Within a collision-limit estimate on PBE0-D3(BJ) with Lindemann falloff, the gas-phase reaction CH3CH2NCH2 → CH2NCH2 + CH3 (remark: not checked against measurements) is found to have a log10 of the upper limit to the rate constant in s⁻¹ at 300 °C in 100 Pa of N2 of -10.1.
Within a collision-limit estimate on PBE0-D3(BJ) with Lindemann falloff, the gas-phase reaction CH3CH2NH2 → CH2NH2 + CH3 (remark: not checked against measurements) is found to have a log10 of the upper limit to the rate constant in s⁻¹ at 300 °C in 100 Pa of N2 of -11.9.